Computed values

With DFT-PBEsol, we obtain for In5GaSb5As (space group Cm) a ΔE_mix vs. Cm In5GaAs6 and Cm In5GaSb6 of 18.96 meV atom⁻¹. Calculations on a neutral Li vacancy in lithium magnesium manganese oxide (Li2MgMn3O8) (space group R-3m) (28 atoms per supercell) with DFT-PBEsol yield a mean outward displacement of first-shell atoms from the defect site of 0.043 Å and a greatest distance moved by any host atom of 0.060 Å. With r2SCAN+D3(BJ), we obtain for a free-standing 2D crystal of AgP2VSe6 (space group C2) (2L) (remark: doubtful: the cells may differ in a second way, such as a distortion that only some of them made, so their differences needn't come from the stated change) an E_vac − E_VBM of 5.6 eV. Calculations on a neutral N vacancy (next to 1 Ge and 2 Si) in GeSiN2O (space group P21) (30 atoms per supercell) with DFT-PBEsol yield a M_tot per cell of 1 Bohr magnetons and a max. atomic spin moment ms of 0.211 Bohr magnetons.